DFT results

GW (G0W0@PBE) gives MgPbSSe (space group R3m, rhombohedral) (at 6 GPa) a computed minimum vertical band gap of 3.092 eV.

HSE06@PBE predicts that Sr4As2O (space group I4/mmm, tetragonal) (+3% uniaxial strain along [110]) has a computed minimum vertical band gap of 2.009 eV.

HSE06 hybrid DFT gives PbRbI2Br (space group Pmmm, orthorhombic) (at 2 GPa) a computed minimum vertical band gap of 2.571 eV.

WC gives Al2GaYN4 (space group C2/m, monoclinic) a computed minimum vertical band gap of 2.001 eV.

HSE06@PBE predicts that Mg2PBr (space group P-6m2, hexagonal) (+1.5% shear strain between [1-100] and [11-20]) has a computed minimum vertical band gap of 1.622 eV.

GGA-PBE predicts that a two-dimensional structure of ordered Mo0.25W0.75Se2 (+1% biaxial strain in its plane) has a computed minimum vertical band gap of 1.391 eV.

GGA-PBE gives ordered CsTa0.5Nb0.5O3 (space group Pmm2, orthorhombic) a computed minimum vertical band gap of 2.713 eV.

GW (G0W0@PBEsol) predicts that ZrSiC2 (space group R3m, rhombohedral) (+1.5% biaxial strain in the (0001) plane) has a computed minimum vertical band gap of 1.501 eV.